{"formula": "α-cristobalite SiO2(101) surface with 4.9 single silanol groups per nm²", "case": "surface O atom (bonded to Si, and to Hf of the adsorbate; 0.3 Å below the adsorbate-free surface's top heavy atom) beside the adsorbed product of the step O-Hf(C5H5)(NMe2)2* + H → O-Hf(C5H5)(NMe2)* + HNMe2 (earlier: HfCp(NMe2)3 binds at O-H and loses NMe2 as HNMe2), coverage 0.61 per nm²", "xc": "PBEsol ΔSCF on r²SCAN+rVV10 geometries", "remark": "its lab check passed, but had no case like this; the product may have lower forms", "core-level O 1s binding energy (from the vacuum level of the adsorbate-free surface, calibrated to one measured line) [eV]": 536.52, "core-level O 1s binding-energy shift (relative to the substrate's own line) [eV]": -1.42}
{"formula": "hydroxylated (-111) surface of monoclinic HfO2 with 2.3 terminal and 2.3 bridging OH groups per nm²", "case": "surface O atom (bonded to Hf, and to Hf of the adsorbate; accepting an H bond from O; level with the adsorbate-free surface's top heavy atom) beside the adsorbed product of the step O-Hf(NEtMe)3* + H2O → O-Hf(NEtMe)2(OH)* + HNEtMe (earlier: Hf(NEtMe)4 binds at O-H and loses NEtMe as HNEtMe), coverage 0.76 per nm²", "xc": "PBEsol ΔSCF on r²SCAN+rVV10 geometries", "remark": "its lab check passed, but had no case like this; the product may have lower forms", "core-level O 1s binding energy (from the vacuum level of the adsorbate-free surface, calibrated to one measured line) [eV]": 535.24, "core-level O 1s binding-energy shift (relative to the substrate's own line) [eV]": -0.11}
{"formula": "bare alpha-Al2O3 (0001)", "case": "surface O atom (bonded to 3 Al, and to Nb of the adsorbate; 0.1 Å below the adsorbate-free surface's top heavy atom; O-Al 1.82 to 1.99 Å, O-adsorbate Nb 2.17 Å) beside reacted NbCl5 (split into Cl4Nb (on Al and O) and Cl (on Al)), coverage 0.73 per nm²", "xc": "HSE06 ΔSCF on r²SCAN+rVV10 geometries", "remark": "its lab check passed, but had no case like this; other products may be lower", "core-level O 1s binding energy (from the vacuum level of the adsorbate-free surface, calibrated to one measured line) [eV]": 536.40, "core-level O 1s binding-energy shift (relative to the substrate's own line) [eV]": 1.16}